1. hydroxylated monoclinic HfO2(-111) surface (2.3 terminal OH/nm², 2.3 bridging OH/nm²), Br atom (in Br2HHfO; bonded to Hf) of the adsorbed product of the step O-HfBr3* + H2O → O-HfBr2(OH)* + HBr (earlier: HfBr4 binds at O-H and loses Br as HBr), adsorption density 0.76 nm⁻²: r²SCAN ΔSCF on r²SCAN+rVV10 geometries (remark: its lab check passed, but had no case like this; the product may have lower forms) Br 3d5/2 binding energy (referenced to the vacuum level of the adsorbate-free surface, calibrated to one measured line) 74.06 eV
2. O2 molecule at an interstitial site in amorphous InGaZnO with an In:Ga:Zn ratio of 4:2:3, at a site beside a void where it rests at charge 0 as a triplet O2 molecule, with O bonded to Zn at 2.32 Å, Zn at 2.37 Å, and O bonded to Zn at 2.23 Å: r2SCAN (remark: a learned potential made the glass; not checked against measurements, and a related check on crystals missed; one site in one model; includes a lasting rearrangement of the glass; in a larger cell the conduction band may take its electrons) transition level ε(-2/-1) measured down from the CBM 0.10 eV
3. low-density a-InGaZnO4 model with ρ = 4.75 g·cm⁻³, Ga atom (neighbours O at 1.79, 1.82, 1.83 and 1.85 Å; nearest metal Ga at 2.91 Å; 4.41 Å from the defect) at an O vacancy holding one H (charge 0; as H on metal; the missing O was bonded to 2 In and 1 Ga; nearest metals Ga at 1.8 Å, In at 2.3 Å, Zn at 2.9 Å, In at 3.0 Å and Ga at 3.1 Å): HSE06 on r²SCAN geometries (remark: a learned potential made the glass; this form is never the stable one in HSE06) s-projected atomic spin population (PAW sphere) 0.004 electrons, p-orbital spin population in the atom's PAW sphere 0.005 electrons, d component of the site-projected spin magnetisation (PAW sphere) 0.001 electrons
4. amorphous indium gallium zinc oxide with an atomic ratio of In:Ga:Zn = 10:1:1, O atom (bonded to 4 In; 3.38 Å from the defect) at an O vacancy with one H 2.5 Å away (charge -1; as H on metal; the missing O was bonded to 3 In and 1 Ga; the metals nearest to the vacant site are Ga at 1.6 Å, In at 2.1 Å, In at 2.2 Å, In at 2.4 Å and In at 3.6 Å): HSE06 on r²SCAN geometries (remark: such values missed their lab check; a learned potential made the glass; the structure isn't a minimum in HSE06; metals trap two of the electrons, and in HSE06 such forms are almost never as stable as charge +1; the sign means little, as η is near 1) ¹⁷O C_Q -2.62 MHz
5. amorphous Ga-Zn-O with Ga:Zn = 2:1, Zn atom (bonded to 4 O; to 5 O without the defect; 2.36 Å from the defect) at interstitial H (charge -1; as a hydroxyl; nearest metals Ga at 2.2 Å, Ga at 2.2 Å, Zn at 2.4 Å, Ga at 2.9 Å and Ga at 3.1 Å): HSE06 on r²SCAN geometries (remark: such values missed their lab check; a learned potential made the glass; metals trap two of the electrons) ⁶⁷Zn NMR quadrupolar coupling parameter C_Q 23.4 MHz
6. Ir(111), with a quarter layer of O in fcc hollows (2×2), O atom (bonded to C, and to Ir of the surface) of intact adsorbed Co(CO)3(NO), coverage 0.98 per nm²: RPBE ΔSCF on r²SCAN+rVV10 geometries (remark: not checked against measurements; partly dissociated, with a bond stretched by over 18%; at best metastable, as a reacted form is lower) O 1s BE shift (after adding the work function of the surface without adsorbates, reference: O attached to C in Co(CO)3(NO) vapor) -3.71 eV
7. defective BaZrO3 in the perovskite structure with 1 O vacancy and 2 Zr-site Y per 8 f.u., lowest-total-energy arrangement found, relaxed lattice and positions, Pmm2, c ≥ b ≥ a in pseudocubic axes: LDA (remark: the same calculation in r2SCAN+rVV10 missed its lab check; the cell is polar, so this may be a frozen ferroelectric's response) frequency of the soft mode polarized along a 95 1/cm, soft phonon frequency for polarization along b 118 1/cm, frequency of the soft mode polarized along c 139 1/cm, fraction of the a-axis ionic permittivity due to the soft mode 0.16, fraction of the b-axis ionic permittivity due to the soft mode 0.26, relative weight of the soft mode in the phonon part of the permittivity (E ∥ c) 0.18
8. gas-phase dissociative electron attachment e⁻ + SbMe2(NiPr2) → SbMe2 + NiPr2⁻: PBE0-D3(BJ)//ωB97X-D3(BJ) (remark: not checked against measurements) E_th (thermochemical, 0 K) 1.45 eV
9. Ge–O bond cleavage in Ge(OGeH3)2(OH)-OGeH3 (a cluster model of GeO2) by OH⁻ in aqueous solution, 3 additional explicit water molecules, 1 M etchant, associative mechanism: ωB97M-V/SMD//B3LYP-D4 (remark: this method missed its lab check) ΔG(separated reactants → reactant complex) at 25 °C -3.7 kJ/mol, free energy of TS1 with respect to the isolated reactants at 25 °C (Ge–O formation with 2 H transfers) 36.9 kJ/mol, relative Gibbs energy of the intermediate adduct (25 °C, separated reactants taken as zero) -5.5 kJ/mol, ΔG‡(TS2) with respect to the separated reactants for Ge–O bond scission at 25 °C 28.9 kJ/mol, ΔG_PC relative to isolated reactants (T = 25 °C) 3.7 kJ/mol
10. hydroxylated wurtzite ZnO(10-10), with 3.0 terminal OH, 3.0 bridging OH and 3.0 H2O per nm², Sn atom (in C6H18N3Sn; bonded to 3 N, and to 2 O of the surface) of the adsorbed product of the step O-H* + Sn(NMe2)4 → O-Sn(NMe2)3* + HNMe2, coverage 0.75 per nm²: r²SCAN ΔSCF on r²SCAN+rVV10 geometries (remark: not checked against measurements; the product may have lower forms) Sn 3d5/2 core-level shift vs. Sn bonded to 4 N in gas-phase tetrakis(dimethylamido)tin -0.45 eV, initial-state part of the Sn 3d5/2 shift (relative to Sn bonded to 4 N in gaseous Sn(NMe2)4) 0.35 eV, final-state (screening) part of the Sn 3d5/2 shift (relative to Sn bonded to 4 N in gaseous Sn(NMe2)4) -0.80 eV
11. In-for-Ta substitution in amorphous Ta4N, site average: PBEsol on r²SCAN geometries (remark: not checked against measurements; a learned potential made the glass) substitutional formation energy referenced to bulk In and bulk Ta 1.60 eV
12. normal As-As bond with an extra O atom near the Al2O3/In0.5Ga0.5As(001) interface with As termination, d = 1.2 Å into In0.5Ga0.5As, interface 1: upper As-term. In0.5Ga0.5As(001)/Al2O3: HSE06 (remark: one site in one model; includes a wider rearrangement of the stack; this method missed its lab check) thermodynamic charge transition level ε(+1/0) referenced to the In0.5Ga0.5As valence band maximum 0.00 eV